Calculated properties

Calculations on a Ga atom (bonded to 4 O; to 5 O without the defect; 2.03 Å from the defect) at an O vacancy (charge +2; the missing O was bonded to 1 In and 2 Ga; nearest metals In at 1.9 Å, Ga at 2.0 Å, Ga at 2.1 Å, In at 3.3 Å and In at 3.4 Å) in amorphous In-Ga-O with In:Ga = 1:2 with r²SCAN (remark: such values missed their lab check; a learned potential made the glass; includes a lasting rearrangement of the glass; the sign means little, as η is near 1) yield a ⁷¹Ga quadrupole coupling C_Q (eQV_zz/h) of -13.0 MHz and a quadrupolar asymmetry of 0.90.
With HSE06 on r2SCAN geometries, we obtain for a Ga atom (bonded to 5 O; 3.88 Å from the defect) at interstitial H (charge +1; as a hydroxyl; nearest metals Ga at 2.4 Å, Ga at 2.5 Å, Ga at 2.5 Å, Ga at 2.7 Å and Ga at 2.8 Å) in amorphous Ga$_{2}$O$_{3}$ (a-Ga$_{2}$O$_{3}$) (remark: such values missed their lab check; a learned potential made the glass) a ⁷¹Ga quadrupole coupling C_Q (eQV_zz/h) of -19.8 MHz.
Calculations on a Ga atom (bonded to 4 O; 2.95 Å from the defect) at an O vacancy holding two H (charge +2; as one H on metal and a hydroxyl; the missing O was bonded to 2 In and 1 Zn; nearest metals In at 2.1 Å, Zn at 2.1 Å, In at 2.2 Å, Ga at 2.9 Å and Zn at 3.4 Å) in a-InGaZnO$_{4}$ (cooling rate 3 K/ps) with LAK on r2SCAN geometries (remark: such values missed their lab check; a learned potential made the glass) yield a ⁷¹Ga quadrupole coupling C_Q (eQV_zz/h) of 16.6 MHz.
With LAK on r2SCAN geometries, we obtain for a Ga atom (bonded to 4 O; 2.74 Å from the defect) at an O vacancy (charge 0; the missing O was bonded to 2 In and 1 Ga; nearest metals Ga at 1.6 Å, In at 1.7 Å, In at 2.2 Å, Zn at 2.7 Å and Ga at 2.7 Å) in amorphous In-Ga-Zn oxide (In:Ga:Zn = 1:3:2) (remark: such values missed their lab check; a learned potential made the glass) a ⁷¹Ga quadrupole coupling C_Q (eQV_zz/h) of 20.5 MHz.
With r²SCAN, we obtain for a Ga atom (bonded to 5 O; 2.39 Å from the defect) at an O vacancy holding one H (charge -1; as H on metal; the missing O was bonded to 3 Ga; nearest metals Ga at 1.8 Å, Ga at 2.2 Å, Ga at 2.4 Å, Ga at 2.8 Å and Zn at 3.2 Å) in amorphous indium gallium zinc oxide with an atomic ratio of In:Ga:Zn = 1:4:1 (remark: such values missed their lab check; a learned potential made the glass; it may ionize in a larger cell; metals trap two of the electrons, and in HSE06 such forms are almost never as stable as charge +1) a ⁷¹Ga quadrupole coupling C_Q (eQV_zz/h) of 19.6 MHz and a quadrupolar asymmetry of 0.86.
With HSE06 on r2SCAN geometries, we obtain for a Ga atom (bonded to 4 O; 3.16 Å from the defect) at an O vacancy (charge +2; the missing O was bonded to 2 In and 1 Ga; nearest metals In at 2.1 Å, In at 2.7 Å, Ga at 3.0 Å, Ga at 3.1 Å and Ga at 3.2 Å) in amorphous In-Ga-O with In:Ga = 1:1 (remark: such values missed their lab check; a learned potential made the glass; includes a lasting rearrangement of the glass) a ⁷¹Ga quadrupole coupling C_Q (eQV_zz/h) of 13.0 MHz.
Calculations on a Ga atom (bonded to 4 O; 3.84 Å from the defect) at an O vacancy holding one H (charge -1; as H on metal; the missing O was bonded to 1 Ga and 2 Zn; nearest metals Zn at 1.6 Å, Zn at 1.9 Å, Ga at 2.0 Å, Zn at 2.9 Å and Ga at 3.3 Å) in amorphous indium gallium zinc oxide with an atomic ratio of In:Ga:Zn = 1:1:2 with LAK on r2SCAN geometries (remark: such values missed their lab check; a learned potential made the glass; it may ionize in a larger cell; metals trap two of the electrons, and in HSE06 such forms are almost never as stable as charge +1; the sign means little, as η is near 1) yield a ⁷¹Ga quadrupole coupling C_Q (eQV_zz/h) of 22.1 MHz.
Calculations on a Ga atom (bonded to 4 O at 1.79 to 1.94 Å) in amorphous indium gallium zinc oxide with an atomic ratio of In:Ga:Zn = 4:2:3 (quenched structure 5, no defects) with HSE06 on r2SCAN geometries (remark: such values missed their lab check; a learned potential made the glass) yield a ⁷¹Ga quadrupole coupling C_Q (eQV_zz/h) of -24.6 MHz.
Calculations on a Ga atom (bonded to 4 O at 1.79 to 1.90 Å) in amorphous In-Ga-Zn oxide (In:Ga:Zn = 5:1:6) (defect-free, quenched sample 2) with LAK on r2SCAN geometries (remark: such values missed their lab check; a learned potential made the glass) yield a ⁷¹Ga quadrupole coupling C_Q (eQV_zz/h) of 19.2 MHz.
With r²SCAN, we obtain for a Ga atom (bonded to 4 O; 3.06 Å from the defect) at interstitial H (charge -1; as a hydroxyl; nearest metals Ga at 2.4 Å, Zn at 2.4 Å, Ga at 2.7 Å, Ga at 2.8 Å and Ga at 2.8 Å) in amorphous Ga-Zn-O with Ga:Zn = 1:1 (remark: such values missed their lab check; a learned potential made the glass; metals trap two of the electrons, and in HSE06 such forms are almost never as stable as charge +1; includes a lasting rearrangement of the glass) a ⁷¹Ga quadrupole coupling C_Q (eQV_zz/h) of 15.8 MHz and a quadrupolar asymmetry of 0.52.
With r²SCAN, we obtain for a Ga atom (bonded to 4 O; 3.43 Å from the defect) at interstitial H (charge -1; as H on metal; nearest metals In at 1.8 Å, In at 2.6 Å, In at 3.2 Å, In at 3.4 Å and Ga at 3.4 Å) in amorphous indium gallium zinc oxide with an atomic ratio of In:Ga:Zn = 1:2:1 (remark: such values missed their lab check; a learned potential made the glass; usually not the lowest form at this charge) a ⁷¹Ga quadrupole coupling C_Q (eQV_zz/h) of -13.7 MHz and a quadrupolar asymmetry of 0.82.
Calculations on a Ga atom (bonded to 4 O; 2.73 Å from the defect) at interstitial H (charge +1; as a hydroxyl; nearest metals Ga at 2.3 Å, Zn at 2.5 Å, In at 2.7 Å, Ga at 2.7 Å and Zn at 2.8 Å) in amorphous indium gallium zinc oxide with an atomic ratio of In:Ga:Zn = 2:1:1 with r²SCAN (remark: such values missed their lab check; a learned potential made the glass) yield a ⁷¹Ga quadrupole coupling C_Q (eQV_zz/h) of 16.7 MHz and a quadrupolar asymmetry of 0.73.